crystal; space group; case; functional; remark; result
amorphous indium gallium oxide with an atomic In:Ga ratio of 2:1; -; "In atom (bonded to 5 O; 2.66 Å from the defect) at an O vacancy holding one H (charge +1; as H on metal; the missing O was bonded to 1 In and 2 Ga; nearest metals Ga at 2.1 Å, Ga at 2.5 Å, In at 3.1 Å, Ga at 3.2 Å and Ga at 3.6 Å)"; LAK on r2SCAN geometries; "such values missed their lab check, which had only other elements; a learned potential made the glass"; ¹¹⁵In NQCC (C_Q) 187 MHz
B33 HfNi; Cmcm; r2SCAN structure, axes a < c < b; DFT-PBEsol; -; specific Sharvin conductance, (111) plane 0.560 ×10¹⁵ S/m²
the gas-phase reaction Re(CF3)(CO)5 → Re(CO)5 + CF3; -; -; r2SCAN-D4//PBE0-D3(BJ); -; bond dissociation enthalpy at 298 K 249.9 kJ mol⁻¹
monoclinic HfO2; P21/c; interstitial O next to interstitial O, charge +1, spin 1/2, about C1 symmetry, nucleus: O with 1 O at 1.46 Å and 3 Hf at 2.17 to 2.29 Å, part of the defect, 4.71 Å from the atom with the most spin; DFT-HSE06; -; "smallest-magnitude principal value of the ¹⁷O hyperfine tensor -0.06 MHz; ¹⁷O HFC principal value Aii (second largest in magnitude) 0.12 MHz; ¹⁷O A-tensor eigenvalue of largest magnitude 0.19 MHz; core contribution to the ¹⁷O Fermi contact term -0.03 MHz"
clean Si-Co-Si trilayer-terminated CoSi₂(111); -; "surface Si atom (bonded to 3 Co and 2 Si, and to Cl of the adsorbate; level with the adsorbate-free surface's top heavy atom) beside reacted SOCl2 (split into OS (on Co and Si) and 2 × Cl (on Co and Si)), coverage 0.91 per nm²"; r2SCAN+rVV10; other products may be lower; "minimum Si–Co bond length 2.22 Å; maximum Si–Co bond length 2.35 Å; min. Si-Si bond distance 2.58 Å; longest Si–Si bond 2.62 Å; Si–Cl(ads) bond length 2.18 Å"
bare Pt(111); -; reaction aniline → NHPh* + H* (by N-H scission), 1.07 nm² cell; rev-vdW-DF2//r2SCAN+rVV10; "not checked against measurements; its electronic state is in doubt"; ΔE_rxn (separated reactants → adsorbed products) -1.47 eV
otherwise H-saturated Ge(110); -; reaction H2O(g) → OH* + H* (dissociative adsorption) at two bonded surface atoms (bare Ge and bare Ge), 1.36 nm² cell; r2SCAN+rVV10; -; "d(O-Ge) of the new bond, product 1.80 Å; d(H-Ge) of the new bond, product 1.54 Å"
a-SiO₂ with 4.1 OH/nm²; -; "etch step (*O)SiF3 + HF(g) + H2O(g) → *OH + H2O(g) + SiF4(g) (HF breaking the last Si-O back bond, with H2O as the proton's relay; once the site has reacted with 1 HF), at a site where one Si atom starts bonded to F at 1.56, F at 1.57, F at 1.57, O at 1.59 Å, 1.45 nm² cell"; r2SCAN+rVV10; "not checked against measurements; one patch of a glass that a learned potential made; one site of one small amorphous model; the surface is metastable, as it has a lower form"; "total co-adsorption energy of the two molecules in the initial state, negative for binding -1.40 eV; reaction energy from the separated reactants to the separated products -0.12 eV; final-state energy before desorption, relative to the separated reactants -1.11 eV; E_des,total (both gaseous products) 0.98 eV"
the aqueous equilibrium [YF3(H2O)4] + F⁻ ⇌ [YF4(H2O)3]⁻ + H2O; -; -; r2SCAN-D4/SMD//B3LYP-D4 with no outer waters; "the same calculation in ωB97M-V/SMD missed its lab check; the method's mean absolute error on like measurements is 8.8 log units"; log10 K_assoc at T = 25 °C 12.3
gas-phase reaction ScCp2(iPr) → ScCp2 + iPr; -; -; a collision-limit estimate on r2SCAN-D4//PBE0-D3(BJ); not checked against measurements; "upper limit of log10 k∞ (k∞ in s⁻¹) at 200 °C -2.3; upper limit of log10 k∞ (k∞ in s⁻¹) at 300 °C 1.6; upper limit of log10 k∞ (k∞ in s⁻¹) at 400 °C 4.4"
hydrogenated amorphous silicon carbide (a-SiC:H, 42 at.% H, Si₄₀C₄₄H₆₀ cell); -; one Xe atom, at one cell's bottleneck, centred 1.04 Å from the nearest atom of the undisturbed glass, closest contact Xe to H 2.36 Å, at the transition state; r2SCAN+rVV10; "the glass is a bond-switching model; the top is approximate, as no saddle converged"; "ω_harm of the guest (highest mode, fixed host) 160 cm^-1; 2nd highest harmonic frequency of the guest (host atoms fixed) 140 cm^-1"
CCC(C)O* dissociation into CCO* and C2* on Mo(321); -; -; harmonic transition-state theory on r2SCAN+rVV10//rev-vdW-DF2; the same calculation in rev-vdW-DF2 missed its lab check on barriers; "200 °C forward rate constant, log10(k/s⁻¹) 10.8; 300 °C forward rate constant, log10(k/s⁻¹) 11.2; 400 °C forward rate constant, log10(k/s⁻¹) 11.5; log10 of the reverse rate coefficient in s⁻¹ per surface site at 300 °C, for unit coverages of the reacting species 5.2"
a Si dangling bond (backed by two Si and one O) near the interface of Hf0.5Zr0.5O2/SiO2 on Si(001); -; 0.6 Å into the Si from interface 1, the upper (001) face of Si against SiO2; TASK; "one site in one model; shallow levels aren't counted"; "preferred charge state for a Fermi level at the Si valence-band edge 1 e; defect charge state with the Fermi level at the Si conduction band edge 0.00 e"
amorphous In-Zn oxide (In:Zn = 1:3); -; "H atom (neighbours Zn at 1.64 Å (which has 3 O), Zn at 1.65 Å (3 O); nearest O at 2.65 and 2.74 Å; H at 2.18 Å) at an O vacancy holding two H (charge 0; as two H on metals; the missing O was bonded to 1 In and 3 Zn; nearest metals Zn at 2.1 Å, Zn at 2.1 Å, Zn at 2.3 Å, In at 2.3 Å and Zn at 3.2 Å)"; HSE06 on r2SCAN geometries; "such values missed their lab check, which had only other elements; a learned potential made the glass"; "²H NMR quadrupolar coupling parameter C_Q 0.077 MHz; asymmetry ηQ of the quadrupole coupling tensor 0.36"
wurtzite AlN; P63mc; C on Al's site, charge +2, spin 1/2, about Cs symmetry; PBEsol on HSE06 geometries; -; "combined contribution of all aluminum atoms to the net spin magnetisation 0.02 electrons; combined contribution of all carbon atoms to the net spin magnetisation 0.01 electrons; combined contribution of all nitrogen atoms to the net spin magnetisation 0.97 electrons"
dissociation step Al(CH₃CH(CH₂)CH₃)2F(ad) → Al(CH₃CH(CH₂)CH₃)2(ad) + F(ad) on the Al-terminated γ-TiAl(110) slab; -; -; rev-vdW-DF2; this method missed its lab check; "intrinsic activation energy of the surface step, from the adsorbed reactant 0.58 eV; transition-state energy referenced to the vapor-phase reactant -1.13 eV"
the gas-phase protolysis InCl3 + N2H4 → In(NH2NH)Cl2 + HCl; -; -; collision-limit rate theory on PBE0-D3(BJ)//ωB97X-D3(BJ); "the same calculation in ωB97M-V missed its lab check on rates; no saddle was found, and the real rate may be far lower; the pair may be trapped as a complex"; "log10 of the upper-bound bimolecular rate constant in cm³/(molecule·s) at 100 °C (high-pressure limit) -22.4; log10 of the upper-bound bimolecular rate constant in cm³/(molecule·s) at 200 °C (high-pressure limit) -19.7; log10 of the upper-bound bimolecular rate constant in cm³/(molecule·s) at 300 °C (high-pressure limit) -17.8; log10 of the upper-bound bimolecular rate constant in cm³/(molecule·s) at 400 °C (high-pressure limit) -16.5"
one Ni atom on defect-free freestanding single-layer 1H-MoTe₂; -; where it lands, in a periodic sheet of 63 atoms; HSE06+rVV10 on r2SCAN+rVV10 geometries; -; "HOMO energy relative to the vacuum level on the atom's side -5.25 eV; lowest unoccupied molecular orbital (LUMO) energy with respect to the vacuum on the atom's side of the sheet -3.89 eV"
amorphous Ga-Zn oxide (Ga:Zn = 5:1); -; metal atom (of those within 4 Å) whose 1s level changes most at interstitial H (charge +1); HSE06 on r2SCAN geometries; "such values missed their lab check; a learned potential made the glass; some sites include a lasting rearrangement of the glass"; "absolute ⁶⁷Zn C_Q (mean of 4 sites where that metal is Zn) 30.8 MHz; unsigned ⁶⁷Zn QCC (C_Q), min. over 4 Zn sites 13.8 MHz; ⁶⁷Zn C_Q magnitude (max of 4 Zn sites) 46.2 MHz; standard deviation (1σ) of the magnitude of the ⁶⁷Zn quadrupolar coupling constant C_Q over 4 Zn sites 16.8 MHz; mean absolute ⁷¹Ga quadrupolar coupling constant C_Q over 4 sites where that atom is Ga 16.5 MHz; minimum magnitude of C_Q(⁷¹Ga) over 4 such Ga sites 10.3 MHz"
SnZnBa; P6₃/mmc; r2SCAN structure; r2SCAN + SOC + Boltzmann transport with a constant relaxation time; "the same calculation in r2SCAN missed its lab check on Hall coefficients for a constant mean free path; the mean Hall coefficient's sign depends on the scattering that is assumed; so anisotropic that a polycrystal's value can lie far from the mean"; "ordinary low-field Hall coefficient RH for B ∥ a at 295 K (negative for electrons) 23.4 ×10⁻¹⁰ m³/C; low-field ordinary RH (295 K, H ∥ c) 121 ×10⁻¹⁰ m³/C; orientationally averaged weak-field ordinary Hall coefficient at 295 K 55.9 ×10⁻¹⁰ m³/C"
gas-phase dissociation SiMe2(nBu) → SiMe(nBu) + CH3; -; -; PBE0-D3(BJ)//ωB97X-D3(BJ); not checked against measurements; bond dissociation energy (BDE) at 0 K 2.84 eV
oxygen interstitial defect in a-Ga-Zn-O, Ga/Zn = 2/1; -; at a site where it rests at charge 0 as a peroxide ion, with O bonded to Ga at 1.86 Å, Ga at 1.92 Å, and O bonded to Ga at 2.04 Å, Zn at 2.11 Å, Fermi level at the conduction band minimum, against ½O2; HISS; "a learned potential made the glass; not checked against measurements, and a related check on crystals missed; one site in one model"; "E_form, charge state 0 1.10 eV; E_form, charge state -2 -3.29 eV"
the gas-phase dissociation HfCl3Br → HfCl3 + Br; -; -; B2GP-PLYP-D3(BJ)//ωB97X-D3(BJ); not checked against measurements; bond dissociation energy (BDE) at 0 K 4.61 eV
amorphous indium zinc oxide with an atomic In:Zn ratio of 1:1; -; "O atom (bonded to 1 In and 3 Zn; 3.76 Å from the defect) at interstitial H (charge -1; as H on metal; nearest metals In at 1.8 Å, Zn at 1.9 Å, In at 2.5 Å, In at 2.8 Å and Zn at 2.8 Å)"; HSE06 on r2SCAN geometries; "such values missed their lab check; a learned potential made the glass; usually not the lowest form at this charge"; nuclear quadrupole coupling constant C_Q of ¹⁷O -1.61 MHz
bare Cu(100) surface; -; ordered monolayer of the alkyne C20H38 (R-C≡CH → RCC* + ½ H2, R = octadecyl), 3.94 molecules per nm², 1 per cell; optB88-vdW on rev-vdW-DF2 geometries; not checked against measurements; per-molecule reaction energy ΔEr (from the uncoated surface and gaseous reactant, ΔEr < 0 favorable) -3.10 eV
the gas-phase dissociative electron attachment e⁻ + InH(NH3) → In(NH3) + H⁻; -; -; CCSD(T)//ωB97X-D3(BJ); not checked against measurements; thermochemical threshold at 0 K 1.85 eV
HfZrO4; Pc; interstitial O, polar orthorhombic phase, Hf and Zr in alternate (001) planes, charge +1, spin 1/2, about C1 symmetry, nucleus: Hf with 7 O at 2.04 to 2.22 Å, 2.14 Å from the atom with the most spin; DD-PBE0 on HSE06 geometries; this charge is never the stable one; spin density integrated over the atom's Voronoi cell -0.003 electrons
Ag₃Pt; Pm3̄m; r2SCAN structure; PBEsol + Boltzmann transport with a constant mean free path; the same calculation in r2SCAN missed its lab check; "nH(295 K) from the magnitude of the mean Hall coefficient 8.94 ×10²² cm⁻³; Hall mobility at 295 K normalized to a 1 nm mean free path 0.690 cm²/Vs"
Si-I; -; hafnium interstitial defect, charge 0, spin 1, about C3v symmetry, nucleus: Si with 4 Si at 2.35 to 2.36 Å, 5.95 Å from the atom with the most spin, mean of 6 alike; r2SCAN on HSE06 geometries; "the ground state is unsure; sensitive to the k-mesh; the isotropic part lacks core polarization"; "²⁹Si a_iso -7.02 MHz; axial component b of the ²⁹Si hyperfine tensor (A∥ = a + 2b) -0.44 MHz"
In-Ga-Zn oxide (amorphous, 1:3:2 metal atomic ratio); -; "Ga atom (bonded to 4 O and 1 H; to 4 O without the defect; 1.80 Å from the defect) at interstitial H (charge -1; as H on metal; nearest metals Zn at 1.6 Å, Ga at 1.8 Å, Zn at 2.8 Å, Zn at 2.9 Å and Ga at 2.9 Å)"; LAK on r2SCAN geometries; "such values missed their lab check; a learned potential made the glass; usually not the lowest form at this charge"; ⁷¹Ga C_Q -13.7 MHz
F₂ on Si₀.₅Ge₀.₅(100)-(2×1):Cl, one Cl on every dimer atom; -; coverage 0.82 per nm², intact; ωB97M-V//r2SCAN+rVV10; "not checked against measurements; one random arrangement of the alloy; at best metastable, as a reacted form is lower in r2SCAN+rVV10"; Ead (negative values indicate attraction to the surface) -0.04 eV
free-standing (100)-oriented anatase TiO₂ film (I41/amd, 8 cation layers thick); -; 2×1 cell, with 10 H2O taken up on each face per 72 Å² cell; r2SCAN+rVV10; not checked against measurements; "mean cation–O bond length for 2-coordinate O at the surface 1.86 Å; ⟨q_Bader⟩ of surface O_2c -1.12 e; mean cation–O bond length for 3-coordinate O at the surface 1.97 Å; ⟨q_Bader⟩ of surface O_3c -1.20 e; average bond length d_avg between surface OH and its 1 coordinating cation 1.90 Å; ⟨q_Bader⟩ of μ_1-OH at the surface -0.61 e"